Within DFT (r2SCAN), the (110) surface of Ba3GeO4 (Pmn21) (remark: perhaps lowered by a distortion) is found to have a surface energy γ of 0.46 J/m². Within the Boltzmann equation for a metal (r2SCAN, scaled by Ziman's formula, with PBEsol's spin-orbit correction), Cr3Si-type Nb3Sb is found to have a ρph(77 K) from Ziman's formula (r2SCAN, with any SOC correction) of 9.63 μΩ cm.